First-principles data

[r2SCAN+rVV10] wurtzite ZnO with Sc on 12.5% of the cation sites and compensating vacancies on 6.25% of the cation sites, stress-free, one quasi-random Zn39Sc6O48 cell: calculated density = 5.245 g cm⁻³, effective IR-active phonon frequency for E ⊥ c = 406 cm-1, effective polar phonon frequency along the c axis = 335 cm-1
[DFT-PBEsol] orthorhombic TiSi (space group Pnma, #62), randomly distributed Ti_Si substitutional defects, 12% Si-site defects, equivalent to 6.2 in every 100 lattice sites, spins initialized ferromagnetically (remark: relaxed without spin): theoretical density = 4.38 g cm⁻³, volumetric strain with respect to the ideal crystal with an equal number of sites (error bar of at least 0.5 percentage points) = 2.4 %
[r2SCAN+rVV10] wurtzite-type AlN with indium substituted on 8.33% and gadolinium on 8.33% of the cation sites, stress-free, Al40In4Gd4N48 SQS supercell, one configuration: calculated density = 4.342 g cm⁻³, effective IR-active phonon frequency for E ⊥ c = 610 cm-1, effective polar phonon frequency along the c axis = 553 cm-1
[r2SCAN+rVV10] tetragonal (P42/nmc) Hf0.5Zr0.5O2 with Al on 6.25% of the cation sites, Ti on 3.12% of the cation sites and compensating vacancies on 1.56% of the O sites, stress-free, one quasi-random Zr15Hf14Al2TiO63 cell (remark: the tetragonal cell is distorted, and is tetragonal only on average): calculated density = 7.783 g cm⁻³, effective frequency of the polar phonons = 260 cm-1
[r2SCAN+rVV10] tetragonal (P42/nmc) HfO2 with Y on 3.12% of the cation sites and F on 1.56% of the anion sites, stress-free, one quasi-random Hf31YO63F cell: calculated density = 10.400 g cm⁻³, effective frequency of the polar phonons = 110 cm-1
[DFT-PBEsol] cubic CoAl (space group Pm-3m, #221), random distribution of interstitial oxygen, c = 6.1/100 per lattice site, FM starting guess (remark: the interstitials may not be on their most stable site; not fully relaxed): theoretical density = 6.16 g cm⁻³, volumetric strain with respect to the ideal crystal with an equal number of sites (error bar of at least 0.5 percentage points) = 5.5 %
[DFT-PBEsol] cubic RhAl (space group Pm-3m, #221), randomly distributed W_Rh substitutional defects, 11.8 defects per 100 lattice sites, i.e. 24% of the Rh sublattice: theoretical density = 9.06 g cm⁻³, volumetric strain with respect to the ideal crystal with an equal number of sites (error bar of at least 0.5 percentage points) = 4.1 %
[DFT-PBEsol] cubic Zr3Al (space group Pm-3m, #221), anti-site disordering, S_LRO = 0.00, versus 1 for the ordered crystal and 0 for random site occupancy (remark: a cell changed shape, which a film might not allow): theoretical density = 6.04 g cm⁻³, volumetric strain with respect to the ideal crystal with an equal number of sites (error bar of at least 0.5 percentage points) = 1.8 %
[DFT-PBEsol] cubic NiAl (space group Pm-3m, #221), randomly distributed In_Al substitutional defects, 25.0 defects per 100 lattice sites, i.e. 50% of the Al sublattice: theoretical density = 8.00 g cm⁻³, volumetric strain with respect to the ideal crystal with an equal number of sites (error bar of at least 0.5 percentage points) = 15.3 %
[r2SCAN+rVV10] polar orthorhombic (Pca21) Hf0.5Zr0.5O2 with La on 6.25% of the cation sites and Ta on 6.25% of the cation sites, (001)-oriented film at +2% biaxial strain, single Hf14Zr14La2Ta2O64 special quasirandom structure: calculated density = 8.041 g cm⁻³, effective frequency of the polar phonons = 266 cm-1